Computed values

| Formula | Symmetry | Functional | Heat of formation [eV atom⁻¹] | experiment |
|---|---|---|---|---|
| NaCl3 | Pnma | r2SCAN | -1.03 | - |
| Ge4La2Pt3Sc | P-4m2, No. 115 | r2SCAN | -1.06 | - |
| NSiZr3 | Cmcm, No. 63 | r2SCAN | -1.30 | - |
| MgNi9V2 | P4/mmm, No. 123 | r2SCAN | -0.18 | - |
| AgCl3KLi | P21/m, No. 11 | r²SCAN+rVV10 | -1.67 | - |
| CrP2RbS2Se5 | C2, No. 5 | r²SCAN+rVV10 | -0.58 | - |
| ErK3Sm2Te6 | C2/m, No. 12 | r²SCAN+rVV10 | -1.66 | - |
| AuLa2Sn | Amm2, No. 38 | r2SCAN | -0.88 | - |
| Al3H12La | R-3m, No. 166 | r2SCAN | -0.20 | - |
| Cl4LiTl | P-42c, No. 112 | r²SCAN+rVV10 | -1.28 | - |
| C16H12O5S | P-1, No. 2 | r²SCAN+rVV10 | -0.21 | - |
| C8H11N3O3S | P-1, No. 2 | r²SCAN+rVV10 | -0.27 | - |
| HfSnTe4Tl2 | P2/m, No. 10 | r²SCAN+rVV10 | -0.57 | - |
| Cu3Si | C2/m | r2SCAN | 0.00 | Cu3Si (phase not stated): formation enthalpy = -13.6 kJ/mol |
| CaMn2O4 | P-1, No. 2 | r²SCAN+U | -2.40 | - |
| CaHf2Ir2 | I4/mmm | r2SCAN | -0.83 | - |
| Au2BiP2 | Cmcm, No. 63 | r2SCAN | -0.13 | - |
| LuSc3(BO3)4 | P-1 | r2SCAN | -3.28 | - |
| BaBr5Cs2Li | Cmc21, No. 36 | r²SCAN+rVV10 | -2.11 | - |
| AsCoNi | P4/nmm, No. 129 | r2SCAN | -0.11 | - |
| Ca2InO6Sb | P21/c, No. 14 | r2SCAN | -2.44 | - |
| Pd4Ti5W | P4/mmm, No. 123 | r2SCAN | -0.42 | - |
| Fe11MgO18 | P1, No. 1 | r²SCAN+U | -1.74 | - |
| AgMnBr6 | C2/m | r²SCAN+U+rVV10 | -0.46 | - |